As measured, Sc2Ni (fcc, Fd-3m) has a band gap of 0 eV (a metal, no gap). At the r²SCAN level, Sc2Ni (space group No. 62) shows a computed band gap E_g of 0.00 eV.
According to r²SCAN, LaMgBeH7 (space group Cm) has a computed band gap E_g of 3.48 eV.
At the GW (G₀W₀@r2SCAN) level, LuOF (space group R-3m) shows a computed band gap E_g of 7.23 eV.
At the HSE06 level, LiCuSe (space group No. 131) shows a computed band gap E_g of 1.23 eV.